Simulation summary

scalar-relativistic r²SCAN gives the Cl–Mn pair (neutral atoms, isolated) (lowest-lying state found, rV(r)/(Z_1Z_2) in atomic units) (remark: not checked against measurements) a screening function φ(0.5 Å) of 0.0695, a screening function φ(0.6 Å) of 0.0487, a screening function φ(0.7 Å) of 0.0334, a screening function φ(0.8 Å) of 0.0219, a screening function φ(0.9 Å) of 0.0148 and a screening function φ(1 Å) of 0.0105.

optB88-vdW//rev-vdW-DF2 gives Mo(111) with adsorbed SiH2F2 (remark: the same calculation in rev-vdW-DF2 missed its lab check on binding energies; some starts fell apart, so it may be short-lived) a harmonic ΔG_ads at 200 °C, 10 Pa of -0.24 eV, a harmonic ΔG_ads at 300 °C, 10 Pa of 0.01 eV and a harmonic ΔG_ads at 400 °C, 10 Pa of 0.26 eV.

LAK on r²SCAN geometries gives an In atom (bonded to 5 O; 3.83 Å from the defect) at an O vacancy (charge 0; the missing O was bonded to 2 Ga and 1 Zn; nearest metals Ga at 1.3 Å, Ga at 1.3 Å, Zn at 3.0 Å, Zn at 3.0 Å and Zn at 3.5 Å) in a-InGaZnO (In:Ga:Zn = 1:3:6) (remark: such values missed their lab check, which had only other elements; a learned potential made the glass; includes a lasting rearrangement of the glass) a ¹¹⁵In nuclear quadrupole coupling constant (C_Q) of 181 MHz.

rev-vdW-DF2//r²SCAN+rVV10 gives the reaction GeH3C4H9(g) → GeH2C4H9* + H* (dissociative adsorption) at the two atoms of one dimer (bare Si and bare Si) on otherwise H-covered Si(001)-2×1 (2.36 nm² cell) (remark: not checked against measurements) an adsorption energy E_ads of the reactant (negative = exothermic) of -0.65 eV and an E(product) − E(separated reactants) of -2.52 eV.

harmonic transition-state theory on RPBE//rev-vdW-DF2 gives the elementary step CN* -> C* + N* on the Rh(211) surface a log10 of the forward rate coefficient in s⁻¹ at 200 °C of -3.5, a log10 of the forward rate coefficient in s⁻¹ at 300 °C of -0.7, a log10 of the forward rate coefficient in s⁻¹ at 400 °C of 1.4 and a log10(k_rev/s⁻¹) at 300 °C, per site at unit coverages of -0.8.

PBE0-D3(BJ)/SMD//B3LYP-D4 gives the aqueous cleavage of the Si-C bond of Si(OH)3-C≡CH (a cluster model of a low-k film, as made or after a plasma) by water (alt. to lowest path found, associative mechanism, pure H₂O, 3 additional explicit H₂O) (remark: this method missed its lab check) a ΔG‡ at 25 °C (maximum rise in G from the reactants or any prior minimum) of 104.3 kJ/mol.

LDA predicts that AlN (wurtzite), Sc content 16.7% of cation sites ((0001) film, biaxial strain ε = 0%, one quasi-random cation arrangement in an Al40Sc8N48 cell) (remark: the same calculation in r2SCAN+rVV10 missed its lab check) has an ε∞ perpendicular to c of 4.91 and an ε∞ (E ∥ c) of 5.17.

r²SCAN-D4//ωB97X-D3(BJ) gives the gas-phase dissociation GeH2(py) → GeH(py) + H (py: pyridine) (remark: not checked against measurements) a bond cleavage energy at 0 K of 2.68 eV.

r²SCAN+rVV10//rev-vdW-DF2 gives the reaction Al(CH3CH(CH2)CH3)3* + IrF6* → Al(CH3CH(CH2)CH3)3F* + IrF5* on Al/Ir-terminated IrAl(110) (remark: this method puts whole depositions too far uphill; the surface itself rearranges; a bond is so stretched that an adsorbate may be little more than its pieces) a ΔE_rxn (species adsorbed separately) of -2.66 eV.

r²SCAN+rVV10 gives HfCl4 adsorbed on the clean m-ZrO2(001) surface (associative (non-dissociative) adsorption at 0.93 nm⁻²) (remark: partly dissociated, with a bond stretched by over 18%; the surface is metastable, as it has a lower form; a bond of the surface opens) a shortest Cl(adsorbate)-Zr(surface) bond length of 2.63 Å, a shortest Hf(adsorbate)-O(surface) bond length of 1.97 Å and a largest change in d(Hf–Cl) from the free to the adsorbed molecule of 0.448 Å.

transition-state theory on r²SCAN+rVV10 gives the reaction O-H* + HfCp2Me2 → O-Hf(C5H5)2Me* + CH4 (HfCp2Me2 = bis(cyclopentadienyl)dimethylhafnium) on methylated amorphous SiO2 with 2.8 × 10¹⁴ Si-CH3/cm² and 1.4 × 10¹⁴ OH/cm² (SiOCH model) (cell footprint 1.45 nm², gas pressure set to 10 Pa) (remark: not checked against measurements; one patch of a glass that a learned potential made; the slab may have a lower form) an Ea for desorption of the gaseous product (Arrhenius, 250 °C) of 0.05 eV, a log10 of the pre-exponential factor for product desorption in s⁻¹ at 250 °C of 12.4 and a log10(k_des/s⁻¹) of the gaseous product at 250 °C of 11.9.

r²SCAN+rVV10 gives the Mo/o-Hf0.5Zr0.5O2/Mo stack in short circuit ((001)-oriented Pca2_1 film, (110)-oriented metal) (8 cation planes thick, ordered alloy, bcc Mo strained to fit the film, abrupt single-domain model, polarization counted from cubic fluorite, with 1/2 O removed and 1/2 N added for each outermost cation at its top interface, polarized toward the top interface, at the interface that the polarization points away from) (remark: not checked against measurements) a d(outermost film cations–first electrode plane) of 2.78 Å, a Δz_buckling (first electrode layer) of 0.28 Å, a Bader charge per unit area of the electrode half nearer the interface of 3.02 e/nm², an average Bader charge of the film's outermost O atoms of -1.24 e and a furthest extent of the film's oxygen beyond its last cation layer towards the electrode of 1.47 Å.